rhombohedral indium gallium oxide (In3GaO6) (space group R3, no. 146) by DFT (LDA) → conduction-band effective mass 0.18 m₀